Computed values

According to r²SCAN, Cr2TaO6 [P4_2/mnm, tetragonal] has an elongation of the crystal's equilibrium form of 1.5, a flatness of the equilibrium crystal shape of 1, a mean surface energy of the equilibrium morphology of 1.21 J/m², an E_form (5 nm NP) of -2.504 eV per atom and a relative area of the {001} form in the equilibrium morphology of 2 %.
At the r2SCAN+rVV10 level, AlZr4N3 [P6_3/mmc, hexagonal] shows a V/N of 14.1 Å3/atom.
According to HSE06, HgCd2S3 [Cc] has a computed E_g of 1.49 eV.
At the a fit to the RPA's screening (on r2SCAN's bands) level, ilmenite cadmium metatitanate shows a screening parameter μ of 1.44 Å⁻¹.
According to HSE06+D3, HfSe2Br2 [C2/m, monoclinic] has a V/N of 25.8 Å3/atom.
At the HSE06 level, Zn2SiSe4 [I-4] shows a computed smallest direct gap of 2.77 eV and a computed SOC-corrected band gap of 2.64 eV.
At the r2SCAN+rVV10 level, the (211) surface of ErTl7 [Fm-3m] shows a specific surface energy of 0.66 J/m².
At the r2SCAN+U+rVV10 level, a (21-30)-oriented AuScO2 surface [P6_3/mmc, hexagonal] shows a specific surface energy of 1.26 J/m².
According to r2SCAN+rVV10, Mn3CrSe6 [R-3] has a shear modulus of elasticity of 28 GPa and a Young's modulus (Y) of 71 GPa.
According to r2SCAN+rVV10, trechmannite (AgAsS2) has an enthalpy of formation of -0.18 eV per atom.
According to HSE06, IrAsSe [P213] has a computed E_g of 2.13 eV.
According to r²SCAN, Zr6CN2 [C2/m, monoclinic] has an incompressibility of 154 GPa.
At the r²SCAN level, NaBe7Sn8As16 [I-4, tetragonal] shows an incompressibility of 62 GPa.
According to an optimally tuned hybrid with spin-orbit coupling, ZnBeGe2N4 [I-4, tetragonal] has a computed E_g of 4.13 eV.
In the lab, SrAl2O4 (SOL-A) shows a formation enthalpy of -559.4 kcal/mol (298 K). According to r²SCAN, SrAl2O4 (strontium monoaluminate) [Pnma, orthorhombic] has an enthalpy of formation of -3.16 eV per atom.
According to the study of a defect (r2SCAN, along one configuration coordinate), V on Mo's site in Zn2Mo3O8 [P63mc] has a full width at half height of the defect luminescence band at 300 K of 0.48 eV and a defect electron-phonon coupling strength (Huang-Rhys S) of 9.0.